Task: estimate the PBE+D3(BJ) result for S$_4$Se$_2$Sn$_3$ (Cm, no. 8).
Answer: shortest Se–X distance (X in the first shell) 2.688 angstrom and maximum distance from Se to its first-shell neighbors 2.711 angstrom

Q: What does PBEsol give for AsLiSe$_2$ (C2/m, no. 12) (started as C2/m)?
A: The lattice parameter a is 7.697 angstrom, the unit-cell parameter b is 7.680 angstrom, the lattice parameter c is 5.567 angstrom, the theoretical density is 4.848 g/cm³, the mean nearest-neighbor separation is 2.493 angstrom and the β angle of the conventional unit cell is 93.23 degrees.

Task: estimate the rigid-ion Morse (force field) result for Zr2TiGeO8 (Cm) (+1% biaxial strain in the (100) plane).
Answer: cell volume per atom 13.5 Å^3/atom

Task: estimate the PBE result for CO$_2$Ti$_2$ (I$\bar{4}$m2, no. 119) (at 4 GPa).
Answer: cell volume per atom 12.4 Å^3/atom

Task: estimate the LDA result for LiAgCl2 (P4/mmm) (remark: doubtful: it includes the strain energy of another functional's geometry).
Answer: enthalpy of formation -1.24 eV per atom

Task: estimate the revPBE result for Fe$_6$GePt (P4/mmm, no. 123) (-2.4% uniaxial strain along [001]).
Answer: net spin moment 1.83 Bohr magnetons per atom

Q: What does SevenNet-l3i5 (machine-learned potential) give for Hf$_3$NSi$_4$Zr$_2$ (R3m, no. 160) (remark: doubtful: it relaxed to a cell whose proportions differ from the given one's by over 8%; without LO-TO splitting)?
A: The highest phonon wavenumber at q = 0 (without LO–TO splitting) is 454 cm-1.

Q: What does AM05 give for C$_2$HfSi (R3m, no. 160) (at 9 GPa)?
A: The cell volume per atom is 12.3 Å^3/atom.

Task: estimate the r²SCAN result for MoN (P6$_3$/mmc, no. 194) (-0.8% biaxial strain in the (0001) plane).
Answer: out-of-plane strain normal to (0001) 0.465 %

Task: estimate the PBE result for ordered LiTa$_{0.5}$Nb$_{0.5}$O$_3$ (R3, no. 146) (at 12 GPa).
Answer: computed minimum direct energy gap 4.085 eV

Task: estimate the PET-OMAD-S (machine-learned potential) result for PdPtTe$_4$ (P2$_1$/c, no. 14) (+1.2% uniaxial strain along [001]).
Answer: elastic strain energy 0.542 meV atom⁻¹ and uniaxial stress (+ tensile, − compressive) 0.611 GPa

Task: estimate the PET-MAD-S 1.6 (machine-learned potential) result for PtSn$_2$ (Fm$\bar{3}$m, no. 225) (on the lattice of PtGa2).
Answer: polycrystalline longitudinal sound velocity 5.529 km s⁻¹, transverse sound velocity v$_t$ of the polycrystalline aggregate 1.844 km s⁻¹ and Debye temperature from elastic constants 240.4 K

Task: estimate the PBEsol result for LiVSe2 (R-3m) (at 2 GPa).
Answer: net spin moment 0.50 Bohr magnetons per atom

Task: estimate the rSCAN result for rock-salt SiC (Fm-3m).
Answer: average DOS within approximately ±0.2 eV of the Fermi level 0.121 states/eV per atom

Q: What does PBE give for AlGeSm (I4$_1$md, no. 109)?
A: The average DOS within approximately ±0.2 eV of the Fermi level is 2.738 states/eV per atom, the spin polarisation of the electronic states near the Fermi level is 87.34 % and the maximum local spin moment is 5.414 Bohr magnetons.

Task: estimate the MACE-MPA-0 (machine-learned potential) result for scheelite-type KO$_4$Tc (at 6 GPa).
Answer: softest optical mode frequency at q = 0 (negative if unstable) 78.59 cm-1

Q: What does PBE give for ordered Ge$_{0.3}$Si$_{0.7}$ (R3m, no. 160)?
A: The average electron effective mass is 0.28 m0.

Q: What does PBEsol give for an isolated sheet of Bi$_2$STe$_2$ (+4% biaxial strain in its plane)?
A: The valence band maximum below the vacuum level is 5.59 eV.

Q: What does PET-MAD-S 1.6 (machine-learned potential) give for CCrMo$_3$N$_3$ (Pm, no. 6) (at 6 GPa)?
A: The cell volume per atom is 9.5 Å^3/atom.

Task: estimate the PBEsol result for ordered Mg$_{0.125}$Cd$_{0.375}$Zn$_{0.5}$O (P3m1, no. 156) (+2% biaxial strain in the (0001) plane, other dimensions held).
Answer: average electron effective mass 0.09 m0

Task: estimate the PBEsol result for rutile TiO2 (P42/mnm) (+0.75% shear strain between [100] and [001]) (remark: doubtful).
Answer: average electron effective mass 0.82 m0
When unstrained TiO2 (anatase, I41/amd) is measured, the electron mass is 1 m_e (approximate).

Task: estimate the PBE result for HfO$_4$Si (Cmmm, no. 65) (+2.4% biaxial strain in the (001) plane, other dimensions held).
Answer: softest optical mode frequency at q = 0 (negative if unstable) 163.5 cm-1

Task: estimate the PBE result for ordered In$_{0.5}$Ga$_{0.5}$FeO$_3$ (P$\bar{3}$m1, no. 164) (-1.5% biaxial strain in the (10-10) plane).
Answer: lattice parameter c 12.01 angstrom, theoretical density 5.947 g/cm³, mean nearest-neighbor separation 1.964 angstrom, shortest Ga–X distance (X in the first shell) 2.096 angstrom, maximum distance from Ga to its first-shell neighbors 2.102 angstrom and out-of-plane strain normal to (10$\bar{1}$0) -1.157 %

Task: estimate the PBE result for ScMn4Ga4Al4 (I4/mmm).
Answer: cell volume per atom 14.9 Å^3/atom

Q: What does PET-MAD-S 1.6 (machine-learned potential) give for Al$_2$NP (P3m1, no. 156) (-1% biaxial strain in the (0001) plane) (remark: without LO-TO splitting)?
A: The highest phonon wavenumber at q = 0 (without LO–TO splitting) is 671 cm-1.

Task: estimate the PBE+D3(BJ) result for ordered W$_{0.5}$Mo$_{0.5}$Se$_2$ (P$\bar{6}$m2, no. 187) (+2.4% biaxial strain in the (0001) plane, other dimensions held) (remark: without LO-TO splitting).
Answer: highest phonon wavenumber at q = 0 (without LO–TO splitting) 341 cm-1

Task: estimate the r2SCAN+rVV10 result for SnMgO2 (P21/m).
Answer: computed minimum direct energy gap 2.647 eV

Task: estimate the PBEsol result for FePt3 (P4/mmm) (+0.5% biaxial strain in the (001) plane).
Answer: net spin moment 0.00 Bohr magnetons per atom
Experimentally, unstrained FePt3 (disordered, Fm-3m) has a saturation moment per atom of 1 μB (disordered by plastic deformation, 24.9 at.% Fe).

Q: What does PBE give for BC$_2$N (Pmm2, no. 25) (-0.75% biaxial strain in the (100) plane) (remark: without LO-TO splitting)?
A: The highest phonon wavenumber at q = 0 (without LO–TO splitting) is 1232 cm-1.

Q: What does PBEsol give for Pb2ZrTiO6 (I4mm) (-2.4% biaxial strain in the (001) plane, other dimensions held)?
A: The hole conductivity effective mass (directional harmonic mean) is 0.448 m0, the elastic strain energy is 18.97 meV atom⁻¹ and the ⟨σ$_∥$⟩ (tension positive) is -9.633 GPa.

Task: estimate the PBE0 result for CaMnO3 (Pnma) (spins ferromagnetic).
Answer: net spin moment 0.60 Bohr magnetons per atom

Q: What does SevenNet-l3i5 (machine-learned potential) give for ScGa2AlO6 (R3) (remark: without LO-TO splitting)?
A: The highest phonon wavenumber at q = 0 (without LO–TO splitting) is 661 cm-1.